{"formula": "Li2CdMoF8", "sg": "C2/m", "xc": "r2SCAN+U", "effective mass of electrons at an angle of 3° to the normal of the (100) plane [m₀]": 24, "electron effective mass along the b axis [m₀]": 25}
{"formula": "Tl3Dy3PaS8", "sg": "R-3m, rhombohedral", "xc": "r2SCAN+rVV10", "mn* parallel to the (001) plane [m₀]": 1.5, "electron effective mass along the c axis [m₀]": 1.6}
{"formula": "C13H12CrO5", "sg": "P-1, triclinic", "xc": "r2SCAN+rVV10", "electron effective mass along the c axis [m₀]": 5.2, "electron effective mass in a direction tilted 11 degrees from the a axis [m₀]": 7.6, "electron effective mass at 8° from the normal to the ac plane [m₀]": 35}
{"formula": "C14H8Cu2N14", "sg": "P21/c", "xc": "r2SCAN+rVV10", "electron mass 21° off the ab-plane normal [m₀]": 12}
{"formula": "KAuH3", "sg": "I4/mmm, tetragonal", "xc": "r2SCAN", "mn* parallel to the (001) plane [m₀]": 0.22, "electron effective mass along the c axis [m₀]": 38}
{"formula": "Rb2K3RuO6", "sg": "C2/m, monoclinic", "xc": "r2SCAN", "electron effective mass in a direction tilted 4 degrees from the a axis [m₀]": 3.5, "electron mass 4° off the ab-plane normal [m₀]": 14, "electron effective mass along the b axis [m₀]": 18}
{"formula": "Y2O2IBr", "sg": "P4mm", "xc": "r2SCAN+rVV10", "mn* parallel to the (001) plane [m₀]": 2.5, "electron effective mass along the c axis [m₀]": 1.4}
{"formula": "TlH2AsO4", "sg": "Fdd2, orthorhombic", "xc": "r2SCAN", "electron effective mass along the c axis [m₀]": 0.84, "effective mass of electrons along the crystallographic a axis [m₀]": 1.4, "electron effective mass along the b axis [m₀]": 1.8}